Computed values

ordered In0.5Al0.5P [No. 115], point defect Pt_i; G0W0@r2SCAN + r2SCAN relaxation energies (remark: a lower state may be missing; spin-orbit coupling matters here, and is left out; less sure for a partly filled d or f shell; not converged with the cell's size; not checked against measurements); E(+/0) - E_VBM 0.59 eV
InGaZnO4 [No. 10], nearest-neighbor N_O–V_In pair, Ga and Zn ordered in rows, charge -1, spin 1/2, on the In site with 6 O at a mean 2.19 Å and the O site with 1 Ga and 3 In at a mean 2.15 Å, about C1 symmetry, nucleus: O with 2 Ga at 1.88 to 1.95 Å and 2 Zn at 2.00 to 2.25 Å, 2.72 Å from the atom with the most spin; DFT-HSE06 (remark: this charge is never the stable one); net p-electron spin within the atom's projector augmented-wave sphere 0.021 electrons
Si2CN4 [No. 41], point defect Mo_C; DFT-r2SCAN; Q_Bader(Mo), q = -4 1.96 e
adsorbate-free Ni (111) facet, surface Ni atom (bonded to 9 Ni, and to Cl of the adsorbate; level with the adsorbate-free surface's top heavy atom; one of 7 alike) beside the adsorbed product of the step MoCl5 → MoCl4* + Cl*, adsorbed at a surface density of 1.20 × 10¹⁴ per cm²; r2SCAN ΔSCF on r2SCAN+rVV10 geometries (remark: its lab check passed, but had no case like this; its calibration, in a metal, may not carry over; the product may have lower forms; about the mean of a spin-split line); binding energy of the Ni 2p3/2 photoemission line (zero at the Fermi level, calibrated using one measured line) 851.75 eV